DFT results

According to ωB97M-V//ωB97X-D3(BJ), the gas-phase dissociation BuPO3H2⁺ (rearranged) → CH3CHCH2CH2P(O)(OH)2⁺ (rearranged) + H (parent molecule: butylphosphonic acid) (remark: not checked against measurements) has an energy of dissociation at 0 K of 1.15 eV.
At the ωB97M-V//ωB97X-D3(BJ) level, the gas-phase dissociation RhCp(C2Me2)⁺ → RhCp⁺ + MeC≡CMe (C2Me2: 2-butyne) (remark: not checked against measurements) shows an energy of dissociation at 0 K of 1.94 eV.
According to ωB97M-V//ωB97X-D3(BJ), the gas-phase fragmentation [SnI2]⁺ (rearranged structure) → I⁺ + SnI (remark: not checked against measurements) has an energy of dissociation at 0 K of 4.09 eV.
According to ωB97M-V//ωB97X-D3(BJ), WHCl2⁻ formation by gas-phase elimination of atomic H from WH2Cl2⁻ (remark: not checked against measurements) has an energy of dissociation at 0 K of 2.95 eV.
At the ωB97M-V//ωB97X-D3(BJ) level, the gas-phase dissociation BMe⁺ → B + CH3⁺ (remark: not checked against measurements) shows an energy of dissociation at 0 K of 5.00 eV.
According to ωB97M-V//ωB97X-D3(BJ), the gas-phase dissociation CuCp(OH)⁺ → Cu(OH)⁺ + Cp (remark: not checked against measurements) has an energy of dissociation at 0 K of 3.03 eV.
At the ωB97M-V//ωB97X-D3(BJ) level, the gas-phase dissociation CoMe(CO)2⁺ → CoMe(CO) + CO⁺ (remark: not checked against measurements; a ground state's spin is unsure) shows an energy of dissociation at 0 K of 7.44 eV.
At the ωB97M-V//ωB97X-D3(BJ) level, the gas-phase dissociation 4-MeOC6H4NH2⁻ (in loosely held pieces) → C6H6NO⁻ (SMILES Nc1ccc([O])cc1) + CH3 (parent molecule: 4-methoxyaniline) (remark: not checked against measurements; the ion is at best metastable) shows an energy of dissociation at 0 K of 0.16 eV.
At the ωB97M-V//ωB97X-D3(BJ) level, the breakup of the free negative ion SiCl3(OSiH3)⁻ into SiCl2(OSiH3) and Cl⁻ fragments (remark: not checked against measurements) shows an energy of dissociation at 0 K of 1.76 eV.
At the ωB97M-V//ωB97X-D3(BJ) level, the gas-phase dissociation MeNO2⁺ → NO2⁺ + CH3 (parent molecule: nitromethane) (remark: not checked against measurements) shows an energy of dissociation at 0 K of 1.18 eV.
At the ωB97M-V//ωB97X-D3(BJ) level, the gas-phase fragmentation [FeH2(CO)2]⁺ (rearranged structure) → H⁺ + FeH(CO)2 (remark: not checked against measurements; a ground state's spin is unsure) shows an energy of dissociation at 0 K of 9.37 eV.
At the ωB97M-V//ωB97X-D3(BJ) level, the gas-phase dissociation Hf(vinyl)(OMe)3⁻ → Hf(OMe)3⁻ + C2H3 (remark: not checked against measurements; the ion is at best metastable) shows an energy of dissociation at 0 K of 2.83 eV.
According to ωB97M-V//ωB97X-D3(BJ), I⁺ formation from CoI⁺ by Co loss in the gas phase (remark: not checked against measurements; includes a large, rough spin-orbit shift) has an energy of dissociation at 0 K of 4.87 eV.
According to ωB97M-V//ωB97X-D3(BJ), the gas-phase dissociation SiF4(NMe3)⁺ (in loosely held pieces) → SiF3(NMe3) + F⁺ (remark: not checked against measurements) has an energy of dissociation at 0 K of 16.13 eV.
According to ωB97M-V//ωB97X-D3(BJ), the gas-phase dissociation W(vinyl)Cl5⁺ (rearranged) → W(vinyl)Cl4⁺ + Cl (remark: not checked against measurements) has an energy of dissociation at 0 K of 2.78 eV.
At the ωB97M-V//ωB97X-D3(BJ) level, the gas-phase dissociation ZrCl3(OAc)⁻ → ZrCl3⁻ + OAc (remark: not checked against measurements; a ground state's spin is unsure) shows an energy of dissociation at 0 K of 5.29 eV.
At the ωB97M-V//ωB97X-D3(BJ) level, the gas-phase dissociation Al(CH2SiMe3)Cl2⁺ (rearranged) → Al(CH2SiMe3)Cl + Cl⁺ (remark: not checked against measurements) shows an energy of dissociation at 0 K of 9.13 eV.
At the ωB97M-V//ωB97X-D3(BJ) level, the gas-phase dissociation In(O)Me⁻ → InO⁻ + CH3 (remark: not checked against measurements) shows an energy of dissociation at 0 K of 0.85 eV.
At the ωB97M-V//ωB97X-D3(BJ) level, the gas-phase dissociation GaCl2(OSiH3)⁻ → GaCl(OSiH3)⁻ + Cl (remark: not checked against measurements) shows an energy of dissociation at 0 K of 2.92 eV.
According to ωB97M-V//ωB97X-D3(BJ), the gas-phase dissociation AsH(SiH3)⁻ → AsH + SiH3⁻ (remark: not checked against measurements) has an energy of dissociation at 0 K of 2.90 eV.
According to ωB97M-V//ωB97X-D3(BJ), the gas-phase dissociation AsH2(OEt)⁻ → AsH(OEt) + H⁻ (remark: not checked against measurements; the ion is at best metastable) has an energy of dissociation at 0 K of 1.82 eV.
At the ωB97M-V//ωB97X-D3(BJ) level, the gas-phase fragmentation [CClI3]⁺ (rearranged structure) → I⁺ + CClI2 (remark: not checked against measurements) shows an energy of dissociation at 0 K of 2.77 eV.
At the ωB97M-V//ωB97X-D3(BJ) level, the gas-phase dissociation InCl2(NH3)⁺ → InCl2 + NH3⁺ (remark: not checked against measurements) shows an energy of dissociation at 0 K of 4.05 eV.
At the ωB97M-V//ωB97X-D3(BJ) level, H⁺ formation from NbH⁺ by Nb loss in the gas phase (remark: not checked against measurements) shows an energy of dissociation at 0 K of 9.19 eV.